Simulation summary

compound & space group & theory & volume [Å³/atom] \\
\hline
tetragonal MnCuGa$_2$ & P4/mmm & r2SCAN & 13.5 \\